When a C atom (in C12H33HfN4; bonded to 2 H, N and C; C-N 1.48 Å, C-C 1.51 Å) of reacted Hf(NEtMe)4 (turned into C12H33HfN4 (with H from the slab, on O)) on α-quartz SiO2(0001) with 9.7 geminal silanols per nm² (coverage 0.70 per nm²) is calculated with PBEsol ΔSCF on r2SCAN+rVV10 geometries (remark: its lab check passed, but had no case like this; other products may be lower), the C 1s core-electron binding energy (CEBE) from the adsorbate-free substrate's vacuum level on a scale anchored to one measured line is 291.50 eV.
When a C atom (in C4H8O; bonded to 2 H and 2 C; one of 2 alike) of reacted butanal (turned into C4H9O2 (with OH from the slab, on Ti)) on fully oxygen-covered TiN(111), with the O adatoms extending the N sublattice and a third of them carrying H (adsorption density 1.08 nm⁻²) is calculated with PBEsol ΔSCF on r2SCAN+rVV10 geometries (remark: its lab check passed, but had no case like this; an idealized termination; other products may be lower; the hole is probably overscreened in this small cell), the C 1s binding energy (referenced to the Fermi level, calibrated to one measured line) is 285.05 eV.